Simulation summary

Calculations on Hf3CN2 (space group C2/m) (C2/m order with 50% unlike pairs) with LDA yield a formation energy of -2.02 eV/atom. Calculations on Hf₃NbO₈ (space group Cmmm) with PBEsol yield a formation energy of -3.31 eV/atom. Calculations on bismuth tantalate (space group Cmc2₁) with MACE-MPA-0+D3(BJ) (machine-learned potential) yield a formation energy of -2.45 eV/atom. With PET-OMAD-S (machine-learned potential), we obtain for IrPtSi2 (space group Pmn21) a formation energy of -0.77 eV/atom. Calculations on Ca₂FSb (space group P4/mmm) with PBEsol yield a formation energy of -2.08 eV/atom. Calculations on AuIn2Sn2 (space group C2/c) with PBE yield a formation energy of -0.10 eV/atom. Calculations on GeO₄Si (space group P3̄m1) with PBEsol (remark: doubtful: it includes the strain energy of another functional's geometry) yield a formation energy of -2.07 eV/atom. With PBEsol, we obtain for Bi₂FeO₆Sc (space group R3) (remark: not the ground state) a formation energy of -1.82 eV/atom. Calculations on Ca2SnTiO6 (space group Amm2) with PBE yield a formation energy of -2.60 eV/atom. Calculations on CoGe₄Ni₃ (space group R3) with PBE yield a formation energy of -0.17 eV/atom. Calculations on a freestanding sheet of S₈SnZr₃ with PET-OMat-S+D3(BJ) (machine-learned potential) yield a formation energy of -1.25 eV/atom. Calculations on GeMoSi (space group I4mm) with PBE yield a formation energy of -0.30 eV/atom. With PBE, we obtain for Ca₂CuNiO₆ (space group P4/mmm) (remark: doubtful: it includes the strain energy of another functional's geometry) a formation energy of -1.32 eV/atom. With PBE, we obtain for C₄Ru₃Ta (space group Cmmm) a formation energy of 0.50 eV/atom. Calculations on Ca₃GeS (space group Pm3̄m) with LDA yield a formation energy of -1.01 eV/atom. With r2SCAN, we obtain for BP₂Sc (space group P3̄m1) a formation energy of -0.48 eV/atom.